DFT results

## CuSnO<sub>2</sub>, two-dimensional structure, biaxial in-plane strain ε = +0.75%
PET-MAD-S 1.6 (machine-learned potential) results
strain energy: 1.454 meV/atom
mean in-plane 2D stress (positive = tensile): 0.853 N/m

## AgCd2FeTe4 [Cm], +3% biaxial strain in the (001) plane, other dimensions held
SevenNet-l3i5 (machine-learned potential) results
strain energy: 11.84 meV/atom
mean in-plane normal stress in the tension-positive convention: 1.822 GPa

## LaTiSi<sub>2</sub> [Pmn2<sub>1</sub>, No. 31], (001) plane strained biaxially by +0.5%
PET-OMAD-S (machine-learned potential) results
strain energy: 0.600 meV/atom
mean in-plane normal stress in the tension-positive convention: 1.000 GPa

## NaCuS [P4/nmm, No. 129], (001) plane strained biaxially by +3%
DFT-PBEsol results
strain energy: 8.066 meV/atom
mean in-plane normal stress in the tension-positive convention: 2.563 GPa

## rock-salt PbSe [Fm-3m], +0.8% biaxial strain in the (110) plane
DFT (LDA) results
strain energy: 1.022 meV/atom
mean in-plane normal stress in the tension-positive convention: 0.804 GPa

## ordered In<sub>0.5</sub>Ga<sub>0.5</sub>As<sub>0.5</sub>Sb<sub>0.5</sub> [Pmm2, No. 25], -2.25% uniaxial deformation along [010]
BLYP results
strain energy: 3.519 meV/atom
uniaxial stress σ (positive in tension): -1.573 GPa

## ordered InP<sub>0.5</sub>As<sub>0.5</sub> [F-43m, No. 216], (001) plane strained biaxially by -2.4%
PET-OMat-S+D3(BJ) (machine-learned potential) results
strain energy: 7.915 meV/atom
mean in-plane normal stress in the tension-positive convention: -1.974 GPa

## ordered Si<sub>0.5</sub>Ge<sub>0.5</sub> [P2<sub>1</sub>/m, No. 11], (001) plane strained biaxially by -1.2%
DFT-PBEsol results
strain energy: 3.644 meV/atom
mean in-plane normal stress in the tension-positive convention: -2.260 GPa